DFT results

At the DFT-r2SCAN level, SrPbBaBN3 [#139] (remark: doubtful: the cell and its end members may not have kept one structure) shows an excess enthalpy over a mechanical mixture of P4/mmm Sr2BaBN3 and P4/mmm Pb2BaBN3 of -32.31 meV/atom.